## Bi₂O₂S (space group Pnnm, no. 58), at a pressure of 12 GPa
r2SCAN results
volume: 16.0 Å³/atom